Computed values

According to LDA, CaCuGe2Pd in I-4m2 has a formation energy from the elements of -0.59 eV atom⁻¹.

According to r²SCAN, ordered Sn0.8Ge0.1Si0.1 in I-4 has an average DOS within approximately ±0.2 eV of the Fermi level of 0.013 states/eV per atom.